Calculated properties

## Sn2PtWS3Se5 (Pm)
HISS+SOC results
calculated band gap Eg: 0.0 eV

## Ta2YLaO8 (P2, monoclinic), +1.2% biaxial strain in the (001) plane
GGA-PBEsol results
calculated band gap Eg: 3.9 eV

## Be2Hg2STe3 (Pmm2), -1% biaxial strain in the (001) plane
r2SCAN0 results
calculated band gap Eg: 1.9 eV

## SnCsFBr2 (P2_1/m, monoclinic)
HSE results
calculated band gap Eg: 3.6 eV

## MoTaC2 (P-6, hexagonal)
WC results
calculated band gap Eg: 0.0 eV

## MoYN3 (Pmc2_1, orthorhombic)
HSE results
calculated band gap Eg: 2.0 eV

## HfZrVN3 (P3m1), on the lattice of HfZrTiN3
HSEsol results
calculated band gap Eg: 0.0 eV

## Ga6InP5As2 (R3m, rhombohedral), -2.25% uniaxial strain along [11-20], other dimensions held
r²SCAN results
calculated band gap Eg: 0.8 eV

## iridium monoboride (Pnma, orthorhombic)
DFT-LDA results
calculated band gap Eg: 0.0 eV

## TaTi3Mo4 (Pmm2)
r²SCAN results
calculated band gap Eg: 0.0 eV

## SbTeS (C2/m, monoclinic), on the lattice of BiTeS
GGA-PBEsol results
calculated band gap Eg: 0.0 eV

## Al5GaSb6 (P3m1, trigonal)
HSE results
calculated band gap Eg: 1.4 eV

## cadmium metastannate (P2_1/m, monoclinic), -1.5% uniaxial strain along [010]
r²SCAN results
calculated band gap Eg: 1.4 eV
measured: unstrained CdSnO3 (perovskite): band gap = 3.0 eV

## chalcopyrite AgGaSe2 (I-42d)
B3PW91 results
calculated band gap Eg: 1.6 eV
measured: band gap = 1.83 eV (chalcopyrite, 300 K)

## Ga2Ir2La (I4/mmm, tetragonal)
HSE results
calculated band gap Eg: 0.0 eV

## Ga2Al2N3As (Cmm2)
HSE results
calculated band gap Eg: 0.3 eV